* monoclinic KTl3F4 in Pm: GGA-PBEsol calculated energy gap 2.77 eV
* BaSrMgTeO6 in Cm: RS-DDH calculated direct band gap 5.044 eV
* MgRuTe in F-43m: r²SCAN ΔH_f -0.12 eV/atom
* rhombohedral Sr2BiI in R-3m: HSE a-axis lattice constant 4.922 Å, c lattice constant 23.74 Å, density ρ 5.113 g/cm^3, avg. NN distance r_NN 3.386 Å, mean I–neighbor distance (6 nearest neighbors) 3.641 Å
* trigonal YScGaN3 in P3m1, +1.5% strain along [1-100], no Poisson relaxation: GGA-PBEsol E_strain 2.663 meV per atom, uniaxial normal stress (compression negative) 4.963 GPa
* monoclinic Na2ThPbSeS3 in Pm: HSE bulk modulus B_0 38 GPa
* LaRuGeSi2 in Fmm2: GGA-PBEsol density of states within about 0.4 eV of the Fermi energy 0.376 states/eV per atom
* tetragonal MgYNO in P4/mmm: RPA@r2SCAN ΔH_f -2.33 eV/atom
* orthorhombic VMoIrAu in Pmmm, fixed VMoIrRh cell: GGA-PBEsol electron-phonon mass enhancement parameter λ 0.440, 300 K electron mean free path 5.819 nm
* InAl3P3As in Amm2, at 2 GPa: DD-RSH-CAM calculated energy gap 1.56 eV
* tetragonal ScRh2Ni in P4/mmm, fixed ScRh2Pt cell: BEEF-vdW density of states within about 0.2 eV of the Fermi energy 1.356 states/eV per atom, average electron speed at the Fermi level 2.758 10⁵ m/s, maximum spin magnetic moment on a single atom 0.000 μ_B
* Ba4Y3LuO10 in Cm, -1% biaxial strain in the (010) plane: GGA-PBEsol E_strain 1.761 meV per atom, mean in-plane stress σ_∥ (positive = tensile) -1.586 GPa
* orthorhombic Ta2Mo3 in Fmmm: r²SCAN (remark: without LO-TO splitting) ω_max(Γ) 252 cm⁻¹
* Ba2CdCu in R3m, on the lattice of Ba2AgCu: MACE-MPA-0 (machine-learned potential) (remark: without LO-TO splitting) ω_max(Γ) 126 cm⁻¹
* orthorhombic Hg4CdSe2Te3 in Imm2, +1% equibiaxial strain in (010), other strain components zero: Stillinger-Weber (force field) E_strain 2.000 meV per atom, mean in-plane stress σ_∥ (positive = tensile) 1.004 GPa
* tetragonal ordered AlAs0.8Sb0.2 in I-4: GGA-PBEsol aggregate shear-wave velocity V_S 3.097 km/s, θ_D from elastic constants 355.3 K